With PET-OMat-S (machine-learned potential), we obtain for Cr2TiW2N5 [P-6m2, #187] (P-6m2-ordered, unlike-pair fraction 10%) a formation energy from the elements of -0.66 eV/atom.

With DFT (PBEsol), we obtain for RbFeF6 [R-3, #148] (at the lattice parameters of KFeF6) a calculated band-gap energy of 1.53 eV.